With HSE06 hybrid DFT, we obtain for ScPtGa [Pnma, No. 62] (remark: doubtful: it includes the strain energy of another functional's geometry) a formation energy of -1.23 eV/atom.
With SOGGA, we obtain for SnWMoSe3S3 [Cm] (remark: doubtful: it includes the strain energy of another functional's geometry) a formation energy of -0.47 eV/atom.
With HSE06 hybrid DFT, we obtain for Bi3Te2Se2 [C2/m, No. 12] (remark: doubtful: it includes the strain energy of another functional's geometry) a formation energy of -0.24 eV/atom.
With MACE-MPA-0 (machine-learned potential), we obtain for Ta2Nb5Co6 [R-3m, No. 166] a formation energy of -0.21 eV/atom.
Calculations on MnNi3Ga [C2/c, No. 15] with r2SCAN meta-GGA (remark: doubtful) yield a formation energy of -0.28 eV/atom.
Calculations on Al2Si2SO5 [Cm] with BEEF-vdW yield a formation energy of -2.35 eV/atom.
Calculations on a 2D sheet of LaAt3 [Cmcm, No. 63] (1L) with PET-MAD-S 1.6+D3(BJ) (machine-learned potential) yield a formation energy of -1.53 eV/atom.
Calculations on MoPtNi2 [I-4m2, No. 119] with BEEF-vdW (remark: doubtful: it includes the strain energy of another functional's geometry) yield a formation energy of -0.15 eV/atom.
Calculations on CdHgSSe [Pmn2_1, No. 31] with DFT-LDA (remark: doubtful: it includes the strain energy of another functional's geometry) yield a formation energy of -0.38 eV/atom.
With PET-OMAD-S (machine-learned potential), we obtain for Rh4Cu [R-3m, No. 166] a formation energy of 0.03 eV/atom.
Calculations on Co2Pd2PtMn4 [C2/m] with optB88-vdW (remark: doubtful: it includes the strain energy of another functional's geometry) yield a formation energy of 0.05 eV/atom.
With rVV10, we obtain for a 2D sheet of Hf2TaS4Se2 [C2/m, No. 12] (1L) a formation energy of -1.24 eV/atom.
Calculations on Mg2Cd2Se3Te [R3m, No. 160] with BEEF-vdW (remark: doubtful: it includes the strain energy of another functional's geometry) yield a formation energy of -0.86 eV/atom.
Calculations on LaAuSTe [R-3m, No. 166] with rVV10 yield a formation energy of -1.27 eV/atom.
Calculations on Mg2ZnHgSe4 [Cm, No. 8] with HSE06 hybrid DFT yield a formation energy of -0.99 eV/atom.
With TM, we obtain for BaSrUNiO6 [F-43m, No. 216] a formation energy of -2.76 eV/atom.
With GGA-PBEsol, we obtain for CuHg2GaS4 [I-42m, No. 121] a formation energy of -0.38 eV/atom.
Calculations on HfTi2VO8 [Immm] with vdW-DF2 (remark: doubtful: it includes the strain energy of another functional's geometry) yield a formation energy of -3.29 eV/atom.
Calculations on Sr2In3GaS8 [P222, No. 16] with HSE06 hybrid DFT yield a formation energy of -1.15 eV/atom.
Calculations on ZrSeTe [P21/m] with HSE06+D3(BJ) (remark: doubtful: it includes the strain energy of another functional's geometry) yield a formation energy of -1.26 eV/atom.
Calculations on Ti2VPt [Ama2, No. 40] with r2SCAN+rVV10 yield a formation energy of -0.64 eV/atom.
Calculations on SrGa4O7 [C2/c, No. 15] with DFT-LDA (remark: doubtful: it includes the strain energy of another functional's geometry) yield a formation energy of -2.27 eV/atom.
Calculations on Mg2PtPd [Cmmm, No. 65] with GGA-PBEsol yield a formation energy of -0.77 eV/atom.
Calculations on FeNiB [Pnma] with rev-vdW-DF2 (remark: doubtful: it includes the strain energy of another functional's geometry) yield a formation energy of -0.27 eV/atom.